Computed values

formula, system, functional, remark, result
alpha-aluminium oxide, "Zr–Mg complex (Zr_Al–Mg_Al), charge +1, spin 1/2, about C1 symmetry, nucleus: Al with 6 O at 1.85 to 1.95 Å, 3.28 Å from the atom with the most spin", DFT-HSE06, "the sign means little, as η is near 1", quadrupole coupling eQVzz/h of ²⁷Al 2.02 MHz; field-gradient asymmetry η 0.94
wurtzite aluminum nitride, "Si–Hf complex (Si_Al–Hf_Al), charge +1, spin 1/2, about C1 symmetry, nucleus: Al with 4 N at 1.87 to 1.95 Å, 3.26 Å from the atom with the most spin", PBEsol on HSE06 geometries, sensitive to the k-mesh, quadrupole coupling eQVzz/h of ²⁷Al 4.02 MHz; net spin on the atom (in its Voronoi cell) 0.012 electrons